Calculated properties

Formula; Space group; Theory; Elastic shear modulus [GPa]; Young's modulus [GPa]
Rb2PaTaO6; Fm-3m; r2SCAN+U; 90.4; 230